First-principles data

Within r2SCAN meta-GGA, a LaAuO3(100) slab (P21/m) (3.8 Å thick layer) is found to have a γ_surf of 0.6 J/m².

A film, in (001) orientation, of PbF3 (~9 Å thick, outermost F replaced by Cl) was studied in r2SCAN meta-GGA, where its ionization energy equals 8.2 eV.

HfZrS3Te (P-3m1) was studied in MS0, where its near-Fermi-level density of states (DOS, window half-width ≈ 0.4 eV) equals 0.265 states/eV per atom.

Within r²SCAN+D3(BJ), a neutral hydrogen-site vacancy in Rb2PdH6 (Fm-3m) (36-atom cell, μi = μi(pure element)) is found to have a formation enthalpy of 1.0 eV.